Calculated properties

## Cs2TiBr5I (I4mm)
HSE06 hybrid DFT results
remark: doubtful
mean electron effective mass: 2.30 m_e

## ZrW2O8 (C2/m)
r2SCAN+D3(BJ) results
mean electron effective mass: 0.82 m_e

## Si5C3Sn2 (Cm)
r2SCAN meta-GGA results
remark: doubtful: the gap is so narrow that the bands may be inverted
mean electron effective mass: 0.32 m_e

## SrCaY4O8 (F-43m)
r2SCAN meta-GGA results
mean electron effective mass: 0.46 m_e

## BaBi2O4 (R-3m)
r2SCAN+rVV10 results
mean electron effective mass: 1.82 m_e

## Pb2Ca2SbBiS (I4mm)
rSCAN results
mean electron effective mass: 0.26 m_e

## Cu2SiSe3 (Cmc21)
HISS results
remark: doubtful
mean electron effective mass: 0.18 m_e

## Sr2Sc2Ag2Te3Se3 (Amm2)
mTASK results
mean electron effective mass: 0.84 m_e

## YTaN2O (Pnma)
r2SCAN meta-GGA results
mean electron effective mass: 0.35 m_e

## CsH2PO4 (Fdd2)
MGGAC results
mean electron effective mass: 0.50 m_e

## CsRbK2Pt2Te4 (C2)
SOGGA11 results
remark: doubtful
mean electron effective mass: 0.55 m_e

## Bi3SbGe2O10 (P1)
GGA-PBEsol results
mean electron effective mass: 0.49 m_e

## Al3GaSb3As (R3m)
GGA-PBEsol results
remark: doubtful: the gap is so narrow that the bands may be inverted
mean electron effective mass: 0.12 m_e

## Cs2Te3 (Immm)
TASK results
mean electron effective mass: 0.34 m_e

## ScIn2AlN4 (R3m)
r2SCAN+D3(BJ)-ATM results
mean electron effective mass: 0.44 m_e

## MgIn2Po4 (I-42m)
r2SCAN meta-GGA results
mean electron effective mass: 0.04 m_e

## W2SeTe3 (Cm)
optB88-vdW results
mean electron effective mass: 0.56 m_e

## SbSeCl (C2/m)
HISS results
remark: doubtful
mean electron effective mass: 0.38 m_e

## PbCdBr2I2 (C2/m)
N12 results
mean electron effective mass: 0.36 m_e

## Na2CdSiSe4 (I-42m)
DFT-LDA results
mean electron effective mass: 0.18 m_e

## BaZrSn2O7 (C2)
GGA-PBEsol results
mean electron effective mass: 0.43 m_e

## CsRhSe2 (P-3m1)
GGA-PBEsol results
mean electron effective mass: 0.37 m_e

## SiSe2 (P-4m2)
rVV10 results
remark: doubtful: differences from other cells or methods may come from unequal k-meshes, smearings or other settings
mean electron effective mass: 0.17 m_e

## Rb3KThSe4 (P1)
GGA-PBEsol results
mean electron effective mass: 0.42 m_e

## In2Bi2SSeTe4 (Cm)
r2SCAN meta-GGA results
mean electron effective mass: 0.20 m_e

## Mg3SnSTe2Se (Cm)
OFR2 results
mean electron effective mass: 0.33 m_e

## InAl2P3 (Cc)
TASK results
remark: doubtful
mean electron effective mass: 0.34 m_e

## Pb5S2I6 (C2/m), sheet, 1 layer
HSE06 hybrid DFT results
mean electron effective mass: 0.39 m_e

## SbTeBr (P3m1)
r2SCAN+D3(BJ) results
mean electron effective mass: 0.19 m_e

## ZnCd3Si4As8 (C2)
MS1 results
mean electron effective mass: 0.10 m_e

## B2Al3N5 (Imm2)
MS2 results
mean electron effective mass: 0.39 m_e

## NiCl2 (P63mc), free-standing 2D crystal, 3-layer slab
HISS results
remark: doubtful
mean electron effective mass: 1.28 m_e